Within HSE06 + transition-state theory with a kT/h prefactor, an N vacancy near the interface of Si3N4 on the polar faces of GaN (5.1 Å into the amorphous Si3N4 from interface 1, the Ga face, (0001), of GaN against Si3N4, total charge +1, reaction: among the atoms of the N vacancy + H2, a step that breaks Si-N, Si-N and H-H and forms H-Si, N-Si, Si-H, Si-H and Si-N) (remark: one path at one site in one model; a more direct path may be much lower; not checked against measurements) is found to have a log10 kf (kf in s⁻¹, ZPE-corrected) at 125 °C of 6.7 and a log10 kf (kf in s⁻¹, ZPE-corrected) at 400 °C of 9.5.

Within DLPNO-CCSD(T)/CBS//B3LYP-D4 plus ωB97M-V/SMD solvation with no outer waters and a literature proton hydration energy, the acid dissociation [Ru(NH3)(H2O)5]²⁺ ⇌ [Ru(NH3)(OH)(H2O)4]⁺ + H⁺ in water (remark: the same calculation in ωB97M-V/SMD missed its lab check; the method's mean absolute error on like measurements is 4.4 log units) is found to have a pK_a at 25 °C of 11.4.

Within PBE0-D3(BJ), the gas-phase reaction Al(N(CH3)2)2(dmap) → Al(N(CH3)2)(dmap) + N(CH3)2 (dmap: 1-dimethylamino-2-propoxide) (remark: not checked against measurements) is found to have a ΔHr(T = 298 K) of 374.3 kJ mol⁻¹ and a ΔrS(298 K, 1 bar) of 202 J/(mol K).

Within r2SCAN, a Zn atom (bonded to 4 O; 3.48 Å from the defect) at an O vacancy (charge +2; the missing O was bonded to 1 In, 2 Ga and 1 Zn; nearest metals In at 2.4 Å, Ga at 2.5 Å, Zn at 2.5 Å, Ga at 2.7 Å and Ga at 3.3 Å) in amorphous InGaZnO4 of low density (5.53 g/cm³) (remark: such values missed their lab check; a learned potential made the glass) is found to have a ⁶⁷Zn quadrupole coupling C_Q (eQV_zz/h) of 30.1 MHz and a quadrupolar asymmetry of 0.53.

the oxidation of the Si-Si bond in the silicon cluster model Si(SiH3)2(OH)-SiH3 by Cl2 in aqueous solution (+3 explicit H2O, 1 M etchant, 1-step oxidation) was studied in B3LYP-D4/C-PCM (remark: this method missed its lab check), where its rise in G at 25 °C evaluated between the same two points as the ωB97M-V barrier equals 55.3 kJ mol⁻¹.

Within B3LYP-D4/C-PCM, the first transition state in the aqueous cleavage of the Sn-O bond of Sn(OH)3-OSn(OH)2CH3 (a cluster model of a tin-oxo resist) by H3PO4 (3 further explicit waters, etchant at 1 mol/L, a path on which the metal first binds the new group; at this point: Sn-O forms) is found to have a distance between the central Sn and the leaving O of 2.205 Å, an imag. freq. (abs. value) of 48 cm-1, a bond-forming Sn–O distance of 3.067 Å and an angle of the bond being formed to the leaving-group bond of 57 °.

the reactant complex of the gas-phase protolysis WH2Cp2 + HCl → WHCp2Cl + H2 (spin multiplicity 1) was studied in ωB97X-D3(BJ), where its scissile W–H bond distance equals 1.71 Å, its Mayer bond index of the W-H bond that the reaction cleaves equals 0.85, its scissile H–Cl bond distance equals 1.32 Å, its Mayer bond index of the H-Cl bond that the reaction cleaves equals 0.86, its r(W–Cl) for the bond made in the reaction equals 3.94 Å and its MBO(W–Cl) for the bond formed during the reaction equals 0.05.

An O atom (neighbours Zn at 1.94 Å (which has 4 O), Zn at 1.98 Å (4 O), Zn at 1.99 Å (5 O), Zn at 2.15 Å (4 O); 3.55 Å from the defect) at an O vacancy (charge 0; the missing O was bonded to 4 Zn; nearest metals Zn at 1.5 Å, Zn at 1.9 Å, Zn at 2.2 Å, Zn at 2.3 Å and Zn at 3.3 Å) in amorphous indium zinc oxide with an atomic In:Zn ratio of 1:3 (spectrum broadened by 1 eV, photon energies calibrated using the experimental ZnO peak) was studied in LAK with a full core hole on r2SCAN geometries (remark: not checked against measurements; a learned potential made the glass; includes a lasting rearrangement of the glass), where its absolute height of the 1st of 3 peaks in the oxygen K-edge absorption spectrum equals 1.12 Mb, its O K-edge XANES peak height (absolute cross section, 2nd of 3 peaks) equals 0.76 Mb and its σ_peak (O K-edge XAS, peak 3 of 3) equals 0.39 Mb.

missing oxygen atom in amorphous In-Ga-Zn oxide with In, Ga and Zn in the atomic ratio 10:1:1 (simulation cell of 177 atoms, sample ID 5) was studied in HSE06 (remark: a learned potential made the glass; not checked against measurements; the RPA puts such levels lower in energy), where its energy of the conduction band minimum relative to the (+2/0) transition level, between each charge state's most favourable site equals -0.41 eV.

gaseous S(OH)2 (name: dihydroxosulfur) was studied in CCSD(T)//ωB97X-D3(BJ) (remark: not checked against measurements; spin-contaminated; the ion is at best metastable), where its vertical detachment energy of the anion equals 2.37 eV.

Within scalar-relativistic MP2, a neutral Y atom interacting with a neutral Zr atom in vacuum (lowest state found, E(AB) − E(A) − E(B)) (remark: not checked against measurements; far from CCSD(T), as second order isn't enough) is found to have a potential energy of interaction with the atoms 1.6 Å apart of 13.07 eV.

Within r2SCAN-D4//ωB97X-D3(BJ), the gas-phase dissociative electron attachment e⁻ + InMe2(NiPr2) → InMe(NiPr2) + CH3⁻ (remark: not checked against measurements) is found to have a 0 K thermochemical limit for the reaction of 2.54 eV.

polar orthorhombic (Pca21) Hf0.25Zr0.75O2 with Ge on 3.12% of the cation sites (stress-free, one quasi-random Zr24Hf7GeO64 cell, single domain, axis 1 the long one and 3 along the polarization as counted from fluorite) was studied in HSE06 (remark: not checked against measurements), where its piezoelectric coefficient e33 equals -1.50 C m⁻², its piezoelectric coefficient e31 equals -2.29 C m⁻², its piezoelectric coefficient e32 equals -1.74 C m⁻², its piezoelectric coefficient e15 equals -0.42 C m⁻² and its piezoelectric coefficient e24 equals 0.73 C m⁻².

A Zn atom (bonded to 4 O at 1.91 to 2.10 Å) in amorphous indium zinc oxide with an atomic In:Zn ratio of 1:1 (sample 4, generated by quenching, no defect introduced) was studied in HSE06 on r2SCAN geometries (remark: such values missed their lab check; a learned potential made the glass), where its ⁶⁷Zn quadrupole coupling C_Q (eQV_zz/h) equals 27.6 MHz.

Within r2SCAN+rVV10 on rescaled rev-vdW-DF2 geometries, Pt-substituted Pd(111) (one host atom replaced in the top layer) (remark: the same calculation in rev-vdW-DF2 missed its lab check on pure metals) is found to have a substitutional energy of Pt at the Pd site (μ_Pt and μ_Pd from the pure solids) of -0.04 eV and a seg. energy (ref. like site at depth 4.5 Å, negative favors this site) of 0.08 eV.

Within HSE06 on r2SCAN geometries, a Ga atom (bonded to 4 O; 4.00 Å from the defect) at interstitial H (charge -1; as H on metal; nearest metals Ga at 1.7 Å, In at 2.3 Å, Ga at 2.5 Å, In at 2.8 Å and In at 3.1 Å) in amorphous indium gallium oxide with an atomic In:Ga ratio of 1:5 (remark: such values missed their lab check; a learned potential made the glass; usually not the lowest form at this charge) is found to have a ⁷¹Ga quadrupolar coupling constant C_Q of 10.2 MHz.

Within harmonic transition-state theory on RPBE//rev-vdW-DF2, the step in which adsorbed Al(C2H5)2 and adsorbed CuCl react to give adsorbed Al(C2H5)2Cl and adsorbed Cu on Al-terminated θ-CuAl2(001) is found to have a log10(kf/s⁻¹) at 200 °C, per site at unit coverages of 7.1, a log10(kf/s⁻¹) at 300 °C, per site at unit coverages of 8.0 and a log10(kf/s⁻¹) at 400 °C, per site at unit coverages of 8.7.

Within transition-state theory on rev-vdW-DF2//r2SCAN+rVV10, the reaction C4H12NSi* + H2O → C4H13NOSi + H* at a full inhibitor layer of bis(dimethylamino)dimethylsilane (bound by SiMe2(NMe2)2 + H* → SiC4H12N* + C2H7N; 2.1 per nm²) on amorphous SiO2 with 4.1 OH per nm² (1.45 nm² cell, gas at 10 Pa) (remark: r2SCAN+rVV10 missed its lab check on layers' densities and losses; one patch of a glass that a learned potential made; the slab has a lower form) is found to have an Arrhenius activation energy Ea with the adsorbed state as initial state, T = 250 °C of 1.51 eV, a log10 of the forward rate constant from the adsorbed state (s⁻¹) at 250 °C of -2.2, a common logarithm of the rate coefficient for the reverse process (per second) at 250 °C of 1.0 and a log10 of the reactive uptake coefficient at 250 °C of -13.9.

Within r2SCAN+rVV10, the reaction SiH2(g) → SiH2* (addition to dangling bonds; the Si atom bridges the two sites) at the two atoms of one dimer (bare Ge and bare Ge) on otherwise H-terminated Si(001)-(2×1) (A = 2.36 nm² per surface cell) (remark: not checked against measurements; a structure isn't fully relaxed; other bonds change too; the product isn't quite the equation's) is found to have a reaction energy with the separated reactants as the zero of energy, to the product of -2.59 eV.

a free-standing (001) film of 8 cation layers cut from tetragonal (P42/nmc) ZrO2 (indexed on a 3.6 × 3.6 × 5.2 Å cell, bare) was studied in r2SCAN+rVV10 (remark: not checked against measurements), where its cation layer 1 effective coordination number (layers numbered from the surface, mean of top and bottom) equals 4.6, its cation layer 2 effective coordination number (layers numbered from the surface, mean of top and bottom) equals 5.8, its cation layer 3 effective coordination number (layers numbered from the surface, mean of top and bottom) equals 6.3 and its cation layer 4 effective coordination number (layers numbered from the surface, mean of top and bottom) equals 6.5.

Within optB88-vdW//rev-vdW-DF2, H scission step AlH2(N(CH3)3)* → AlH(N(CH3)3)* + H* on the (111) facet of Rh (remark: the same calculation in rev-vdW-DF2 missed its lab check) is found to have an intrinsic activation energy of the surface step, from the adsorbed reactant of 0.06 eV.

a neutral Fe atom interacting with a neutral Se atom in vacuum (lowest-energy electronic solution found, head-on encounter, energy as ECM) was studied in scalar-relativistic ωB97M-V (remark: not checked against measurements), where its closest-approach distance at 1 eV equals 1.683 Å, its closest-approach distance at 3 eV equals 1.611 Å, its closest-approach distance at 10 eV equals 1.463 Å, its closest-approach distance at 30 eV equals 1.257 Å, its closest-approach distance at 100 eV equals 1.006 Å and its closest-approach distance at 300 eV equals 0.788 Å.

Within CCSD(T)//ωB97X-D3(BJ), gaseous TeCl4 (name: tellurium tetrachloride) (remark: not checked against measurements) is found to have an IE_v of 10.36 eV, an adiabatic IE of 9.99 eV, an E(neutral) − E(anion) with both at the neutral equilibrium geometry of 1.72 eV and a vertical detachment energy of the anion of 4.37 eV.

Within rev-vdW-DF2, Sn in place of one Ni atom 2.0 Å below the ferromagnetic Ni(111) surface (remark: this method missed its lab check on pure metals) is found to have a substitution energy (Sn taken from solid α-Sn, Ni returned to ferromagnetic solid Ni) of -0.06 eV and a seg. energy (ref. like site at depth 4.0 Å, negative favors this site) of -0.04 eV.

the reactant complex of the gas-phase ligand exchange Mo(CH2CHCH2)Cp(CO)2 + Zn(C2H5)2 → Mo(C2H5)Cp(CO)2 + Zn(CH2CHCH2)(C2H5) (singlet) was studied in PW6B95-D3(BJ)//ωB97X-D3(BJ) (remark: not checked against measurements), where its H − H(separated reactants) at 298 K equals 18.7 kJ mol⁻¹.

the gas-phase dissociation GeCl3(NHtBu) → GeCl3 + NHtBu was studied in r2SCAN-D4//ωB97X-D3(BJ) (remark: not checked against measurements), where its D_0 equals 3.07 eV.

Within binary-encounter-Bethe (BEB) theory on Hartree-Fock orbitals with an ωB97M-V threshold, gaseous AlCl2(NSi2H6) (name: dichloro(disilylamido)aluminium) (remark: not checked against measurements) is found to have a peak value of the total electron ionisation cross-section Q_ion of 17.9 Å² and an electron energy at the ionization cross section maximum of 68 eV.

Co substituting for Si at the Σ3 (112)[1-10] symmetric tilt grain boundary in fluorite CoSi2 (solute coverage 0.96 atoms/nm²) was studied in RPBE (remark: not checked against measurements), where its minimum E_seg with respect to an equivalent bulk CoSi2 site (negative if bound) equals -0.80 eV.

A Si–N defect pair (Si_In–N_O) in bixbyite diindium trioxide (charge +1, spin 1/2, on the In site with 6 O at a mean 2.19 Å, about C1 symmetry, nucleus: Si with 4 O at 1.68 to 1.69 Å, part of the defect, 2.82 Å from the atom with the most spin) was studied in r2SCAN on HSE06 geometries (remark: this charge is never the stable one), where its N↑ − N↓ in the atom's Voronoi cell equals -0.003 electrons.

Off-center C on Zr's site in Zr4Al3 (P6/mmm) (the 2e Zr site) was studied in LAK + defect scattering theory (remark: not checked against measurements; a host atom left its site as it relaxed), where its average residual resistivity per at.% over crystal directions, dilute limit equals 51.8 μΩ cm per at.%.

nitrogen substituting for oxygen in amorphous indium gallium zinc oxide (In:Ga:Zn = 4:1:1) (at an O site with original In–O bond lengths of 2.12, 2.15, 2.17 and 2.20 Å) was studied in HSE06 (relaxed in HSE06) (remark: a learned potential made the glass; not checked against measurements, and a related check on crystals missed; one site in one model), where its ε(-/+) − Ev equals 1.53 eV.

Within r2SCAN+rVV10, F at the coincidence interface of Rh(111) with two sheets of graphene (most stable site, one solute atom per 0.81 nm², matched at 13:16 surface cells, rotated by 13.9°, graphene strained by -1.6% and -1.6%) (remark: an idealized interface, with no sites tried inside the graphene) is found to have a solute-to-nearest-Rh distance for the F solute of 2.15 Å, a solute-to-nearest-C distance for the F solute of 2.33 Å, a net atomic charge of the F solute (Bader) of -0.67 e and a Voronoi cell volume of the F solute of 13.8 Å^3.